{"formula": "rock-salt ScSe", "sg": "Fm-3m", "case": "Zn substituting for Sc, 1 in 16", "xc": "rMS-RPBEl", "average DOS within approximately ±0.4 eV of the Fermi level [states/eV per atom]": 0.557}